DFT results

Task: estimate the GFN1-xTB (tight binding) result for TiMo<sub>3</sub>Se<sub>8</sub> [Imm2] (remark: doubtful: it relaxed to a cell whose proportions differ from the given one's by over 8%).
Answer: volume 20 Å³/atom

Q: What does GGA-PBEsol give for K<sub>4</sub>PbP<sub>2</sub> [R-3m]?
A: The volume is 37 Å³/atom.